Calculations on the CuLaOS (11-20) surface (P-6m2) (thickness t = 8.0 Å) with SCAN yield an electron affinity of 1.4 eV.
Calculations on the NTiZr (1 0 0) surface (Pmn21) (thickness t = 4.7 Å) with PBE (remark: doubtful: it includes the strain energy of another functional's geometry) yield an E_surf of 2.4 J m-2.
With PBEsol, we obtain for Ge3La2Ru6Si (P-6m2) an average volume per atom of 17 Å³ per atom.
Calculations on Pb(Sb) (6-fold site) in a sheet of Bi2S3Sb2Te3 (substituted fraction x = 1/4) with HSE03 (remark: doubtful) yield a total magnetic moment per cell of 1 μ_B.